Crystal; Symmetry; System; Theory; Remark; Result
TiC; Fm-3m, #225; Cl interstitial (Cl_i), another low site, Cl takes a site of C and pushes that atom out, Cl next to 6 Ti and 5 C, host C displaced off the lattice sites, 0.05 Å from the nearest ideal C site; RPBE on rescaled r²SCAN geometries; "not checked against measurements; the lowest interstitial has a host atom off its site, which may take a high barrier to reach"; ΔE without ZPE vs. the lowest-energy r2SCAN site (Cl next to 6 Ti and 4 C, host C off-lattice) 0.04 eV
NiSi; Pnma, #62; O interstitial (O_i), another low site, O next to 2 Si and 1 Ni, 1.32 Å from the nearest ideal Si site; PBEsol on rescaled r²SCAN geometries; not checked against measurements; ZPE-uncorrected site energy measured from the r2SCAN-preferred oxygen site (coordination of 1 Si and 3 Ni) 0.09 eV
Ta4N5; I4/m, #87; H interstitial (H_i), another low site, H next to 1 N, 1.22 Å from the nearest ideal N site; PBEsol on rescaled r²SCAN geometries; not checked against measurements; E − E_ref (no ZPE, ref. = most stable site in r2SCAN, with H adjacent to 1 N) -0.06 eV